Calculated properties

| formula | case | theory | remark | result |
|---|---|---|---|---|
| gaseous CrCl4 | name: chromium tetrachloride | G0W0@ωB97X-D3(BJ)//ωB97X-D3(BJ) | not checked against measurements | ionization energy of occupied level 1, counted from the highest, degenerate levels grouped 10.9 eV; ionization energy of occupied level 2, counted from the highest, degenerate levels grouped 11.9 eV; ionization energy of occupied level 3, counted from the highest, degenerate levels grouped 13.2 eV; ionization energy of occupied level 4, counted from the highest, degenerate levels grouped 13.3 eV; ionization energy of occupied level 5, counted from the highest, degenerate levels grouped 13.8 eV; ionization energy of occupied level 6, counted from the highest, degenerate levels grouped 14.0 eV |
| gaseous BF2(NH2) | name: aminodifluoroborane | G0W0@ωB97X-D3(BJ)//ωB97X-D3(BJ) | - | ionization energy of occupied level 1, counted from the highest, degenerate levels grouped 11.6 eV; ionization energy of occupied level 2, counted from the highest, degenerate levels grouped 15.2 eV; ionization energy of occupied level 3, counted from the highest, degenerate levels grouped 15.4 eV; ionization energy of occupied level 4, counted from the highest, degenerate levels grouped 15.7 eV; ionization energy of occupied level 5, counted from the highest, degenerate levels grouped 17.3 eV; ionization energy of occupied level 6, counted from the highest, degenerate levels grouped 18.3 eV |
| gaseous SnF4(py) | name: tetrafluoro(pyridine)tin | G0W0@ωB97X-D3(BJ)//ωB97X-D3(BJ) | - | ionization energy of occupied level 1, counted from the highest, degenerate levels grouped 11.1 eV |
| gaseous Mg(OH)(hfac) | name: (hexafluoroacetylacetonato)(hydroxo)magnesium | G0W0@ωB97X-D3(BJ)//ωB97X-D3(BJ) | - | ionization energy of occupied level 1, counted from the highest, degenerate levels grouped 10.6 eV |